First-principles data

When monoclinic C₅H₃AgO₃ (space group No. 14) is calculated with r2SCAN+rVV10, the hydrostatic pressure coefficient of the energy gap is -67.8 meV/GPa, the theoretical hydrostatic deformation potential of the gap (dE_g/dlnV) is 1.40 eV, the theoretical slope of the minimum direct gap vs. ln(V/V_0) is 1.01 eV and the inverse volume compressibility is 20.7 GPa.

We ran r2SCAN+rVV10 on Cu3TaTe3S (space group R3m) and found that its hydrostatic pressure coefficient of the energy gap is -36.7 meV/GPa, its theoretical hydrostatic deformation potential of the gap (dE_g/dlnV) is 1.46 eV, its theoretical slope of the minimum direct gap vs. ln(V/V_0) is 1.92 eV and its inverse volume compressibility is 39.9 GPa.

We ran r2SCAN+rVV10 on monoclinic KNbOCl₄ (space group No. 5) and found that its hydrostatic pressure coefficient of the energy gap is -64.5 meV/GPa, its theoretical hydrostatic deformation potential of the gap (dE_g/dlnV) is 1.12 eV, its theoretical slope of the minimum direct gap vs. ln(V/V_0) is 1.14 eV and its inverse volume compressibility is 17.4 GPa.

When monoclinic BaScBSe₄ (space group No. 11) is calculated with r²SCAN, the hydrostatic pressure coefficient of the energy gap is -8.4 meV/GPa, the theoretical hydrostatic deformation potential of the gap (dE_g/dlnV) is 0.36 eV, the theoretical slope of the minimum direct gap vs. ln(V/V_0) is -0.78 eV and the inverse volume compressibility is 43.1 GPa.

We ran r2SCAN+rVV10 on orthorhombic Ca₂HfSe₄ (calcium hafnium selenide) (space group No. 55) and found that its hydrostatic pressure coefficient of the energy gap is -52.1 meV/GPa, its theoretical hydrostatic deformation potential of the gap (dE_g/dlnV) is 2.88 eV, its theoretical slope of the minimum direct gap vs. ln(V/V_0) is 2.88 eV and its inverse volume compressibility is 55.2 GPa.

When orthorhombic Sr₂ZrGeS₅ (space group No. 36) is calculated with r²SCAN, the hydrostatic pressure coefficient of the energy gap is -114 meV/GPa, the theoretical hydrostatic deformation potential of the gap (dE_g/dlnV) is 4.81 eV, the theoretical slope of the minimum direct gap vs. ln(V/V_0) is 3.90 eV and the inverse volume compressibility is 42.4 GPa.

We ran r2SCAN+U on monoclinic KVOF₃ (space group No. 12) and found that its hydrostatic pressure coefficient of the energy gap is -0.1 meV/GPa, its theoretical hydrostatic deformation potential of the gap (dE_g/dlnV) is 0.00 eV, its theoretical slope of the minimum direct gap vs. ln(V/V_0) is -0.04 eV, its fractional change in magnetic moment per fractional change in volume is 0.04 and its inverse volume compressibility is 33.8 GPa.

We ran r2SCAN+U+rVV10 on monoclinic Rb₂FeI₄ (rubidium iron iodide) (space group No. 4) and found that its hydrostatic pressure coefficient of the energy gap is -110 meV/GPa, its theoretical hydrostatic deformation potential of the gap (dE_g/dlnV) is 1.12 eV, its theoretical slope of the minimum direct gap vs. ln(V/V_0) is 0.98 eV, its fractional change in magnetic moment per fractional change in volume is 0.01 and its inverse volume compressibility is 10.2 GPa.

We ran r²SCAN on hexagonal Ba₇Cl₂F₁₂ (space group No. 174) and found that its hydrostatic pressure coefficient of the energy gap is 19.2 meV/GPa, its theoretical hydrostatic deformation potential of the gap (dE_g/dlnV) is -1.12 eV, its theoretical slope of the minimum direct gap vs. ln(V/V_0) is -1.12 eV and its inverse volume compressibility is 58.2 GPa.

When Gd2MoO3(SeO3)3 (space group P-1) is calculated with r²SCAN, the hydrostatic pressure coefficient of the energy gap is -2.9 meV/GPa, the theoretical hydrostatic deformation potential of the gap (dE_g/dlnV) is 0.22 eV, the theoretical slope of the minimum direct gap vs. ln(V/V_0) is -0.02 eV, the fractional change in magnetic moment per fractional change in volume is 0.01 and the inverse volume compressibility is 76.8 GPa.

We ran r²SCAN on monoclinic CaAgPdF₆ (calcium silver palladium fluoride) (space group No. 15) and found that its hydrostatic pressure coefficient of the energy gap is -77.3 meV/GPa, its theoretical hydrostatic deformation potential of the gap (dE_g/dlnV) is 2.55 eV, its theoretical slope of the minimum direct gap vs. ln(V/V_0) is 2.51 eV, its fractional change in magnetic moment per fractional change in volume is -0.30 and its inverse volume compressibility is 33.0 GPa.

When monoclinic Ag₂Al₂Te₃Se (space group No. 5) is calculated with r2SCAN+rVV10, the hydrostatic pressure coefficient of the energy gap is 57.1 meV/GPa, the theoretical hydrostatic deformation potential of the gap (dE_g/dlnV) is -2.98 eV, the theoretical slope of the minimum direct gap vs. ln(V/V_0) is -2.98 eV and the inverse volume compressibility is 52.2 GPa.